First-principles data

| Compound | System | Theory | Remark | Longest Si-H bond length [Å] | Si-Si distance [Å] |
|---|---|---|---|---|---|
| gaseous Si2H5(NiPr2)⁻ | doublet, anion of: (diisopropylamino)disilane | ωB97X-D3(BJ) | the ion is at best metastable | 1.567 | 2.423 |